DFT results

ωB97M-V/SMD//B3LYP-D4 with no outer waters run on aqueous conversion of [MoO2(C2H3O2)(OH)(H2O)2] (distorted octahedral, singlet, ligand bound by 1 carboxyl O) to [MoO2(C2H3O2)(OH)] (trigonal bipyramidal, singlet, ligand bound by 2 carboxyl O), balanced by liquid water; ligand, in any protonation state: acetate (remark: not checked against measurements) finished: standard Gibbs free energy change at 25 °C = -4.8 kJ mol⁻¹
r²SCAN-D4/SMD//B3LYP-D4 with no outer waters run on aqueous conversion of [Mn(C3H4N2)(H2O)5]²⁺ (octahedral, sextet, ligand bound by 1 ring N, protonated at ring N) to [Mn(C3H4N2)(H2O)4]²⁺ (trigonal bipyramidal, sextet, ligand bound by 1 ring N, protonated at ring N), balanced by liquid water; ligand, in any protonation state: imidazole (remark: not checked against measurements) finished: standard Gibbs free energy change at 25 °C = 10.4 kJ mol⁻¹
ωB97M-V/SMD//B3LYP-D4 with no outer waters run on aqueous conversion of [Zr(H2O)8]⁴⁺ (square antiprismatic, singlet) to [Zr(H2O)9]⁴⁺ (tricapped trigonal prismatic, singlet), reaction balanced with liquid water (remark: not checked against measurements) finished: standard Gibbs free energy change at 25 °C = 27.7 kJ mol⁻¹
r²SCAN-D4/SMD//B3LYP-D4 with no outer waters run on the aqueous conversion of [Nb(C4H4O6)(OH)3(H2O)] (distorted octahedral, singlet, ligand bound by 1 alcohol O and 1 carboxyl O, protonated at alcohol O and carboxyl O) to [NbO(C4H4O6)(OH)(H2O)2] (octahedral, singlet, ligand bound by 1 alcohol O and 1 carboxyl O, protonated at alcohol O and carboxyl O), balanced by liquid water; ligand, in any protonation state: L-tartrate (remark: not checked against measurements) finished: standard Gibbs free energy change at 25 °C = 15.4 kJ mol⁻¹
ωB97M-V/SMD//B3LYP-D4 with 12 explicit outer waters and a learned potential's vibrations run on aqueous conversion of [Ni(C2H3O2)2(H2O)3] (octahedral, triplet, ligand bound by 3 carboxyl O) to [Ni(C2H3O2)2(H2O)4] (octahedral, triplet, ligand bound by 2 carboxyl O), balanced by liquid water; ligand, in any protonation state: acetate (remark: not checked against measurements; unsure by about 10 kJ/mol) finished: standard Gibbs free energy change at 25 °C = 0.0 kJ mol⁻¹
ωB97M-V/SMD//B3LYP-D4 with 12 explicit outer waters and a learned potential's vibrations run on aqueous conversion of [In(NH3)3(H2O)3]³⁺ (octahedral, singlet) to [In(NH3)3(H2O)4]³⁺ (pentagonal bipyramidal, singlet), reaction balanced with liquid water (remark: not checked against measurements; unsure by about 10 kJ/mol) finished: standard Gibbs free energy change at 25 °C = 3.0 kJ mol⁻¹
ωB97M-V/SMD//B3LYP-D4 with no outer waters run on the aqueous conversion of [Zn(SO3)(H2O)5] (octahedral, singlet, ligand bound by 1 O) to [Zn(SO3)(H2O)3] (square pyramidal, singlet, ligand bound by 2 O), balanced by liquid water; ligand, in any protonation state: sulfite (remark: not checked against measurements) finished: standard Gibbs free energy change at 25 °C = 4.2 kJ mol⁻¹
LC-ωPBE-D3(BJ)/SMD//B3LYP-D4 with no outer waters run on the aqueous conversion of [Mn(NH3)3(H2O)3]²⁺ (octahedral, sextet) to [Mn(NH3)3(H2O)2]²⁺ (trigonal bipyramidal, sextet), balanced by liquid water (remark: not checked against measurements) finished: standard Gibbs free energy change at 25 °C = 4.9 kJ mol⁻¹
ωB97M-V/SMD//B3LYP-D4 with no outer waters run on aqueous conversion of [Zn(C3H5O3)(H2O)5]⁺ (octahedral, singlet, ligand bound by 1 carboxyl O, protonated at alcohol O) to [Zn(C3H5O3)(H2O)3]⁺ (trigonal bipyramidal, singlet, ligand bound by 1 alcohol OH and 1 carboxyl O, protonated at coordinated alcohol O), balanced by liquid water; ligand, in any protonation state: L-lactate (remark: not checked against measurements) finished: standard Gibbs free energy change at 25 °C = -0.5 kJ mol⁻¹
ωB97M-V/SMD//B3LYP-D4 with no outer waters run on aqueous conversion of [In(NH3)(OH)(H2O)4]²⁺ (octahedral, singlet) to [In(NH3)(OH)(H2O)5]²⁺ (pentagonal bipyramidal, singlet), reaction balanced with liquid water (remark: not checked against measurements) finished: standard Gibbs free energy change at 25 °C = 12.5 kJ mol⁻¹
r²SCAN-D4/SMD//B3LYP-D4 with no outer waters run on the aqueous conversion of [Zn(S2O3)(H2O)5] (octahedral, singlet, ligand bound by 1 S) to [Zn(S2O3)(H2O)3] (tetrahedral, singlet, ligand bound by 1 S), balanced by liquid water; ligand, in any protonation state: thiosulfate (remark: not checked against measurements) finished: standard Gibbs free energy change at 25 °C = 8.1 kJ mol⁻¹
PBE0-D3(BJ)/SMD//B3LYP-D4 with no outer waters run on aqueous conversion of [Fe(C2H6O2)(H2O)4]³⁺ (octahedral, sextet, ligand bound by 2 alcohol OH, protonated at coordinated alcohol O ×2) to [Fe(C2H6O2)(H2O)6]³⁺ (pentagonal bipyramidal, sextet, ligand bound by 1 alcohol OH, protonated at alcohol O and coordinated alcohol O), balanced by liquid water; ligand, in any protonation state: ethylene glycol (remark: not checked against measurements) finished: standard Gibbs free energy change at 25 °C = 33.7 kJ mol⁻¹